First-principles data

In3BSb4 (space group Amm2, #38)
functional: GGA-PBEsol
formation energy: 0.22 eV/atom